Calculated properties

Crystal & Symmetry & Method & Result \\
\hline
PdVTe6 & P-1 & r²SCAN+rVV10 & Pd-site V$_{zz}$ 1.90 ×10²¹ V/m²; η of the EFG at Pd 0.29; magnitude of C$_{Q}$(Pd) 30.4 MHz; frequency of the uppermost Pd NQR line 8.97 MHz; V-site V$_{zz}$ -2.32 ×10²¹ V/m²; η of the EFG at V 0.98 \\
Ba$_{8}$AgZn$_{2}$ & #12 & r2SCAN & magnetic moment per atom 0.08 μ_B/atom \\
Mg$_{5}$Co & #12 & r2SCAN & formation energy from the elements 0.09 eV per atom \\
Sr$_{2}$Pb$_{2}$CuFeO$_{6}$ & #30 & r²SCAN+U & Cu-site V$_{zz}$ -10.8 ×10²¹ V/m²; η of the EFG at Cu 0.13; magnitude of C$_{Q}$(Cu) 57.2 MHz; frequency of the uppermost Cu NQR line 28.7 MHz; Fe-site V$_{zz}$ 10.4 ×10²¹ V/m²; η of the EFG at Fe 0.07 \\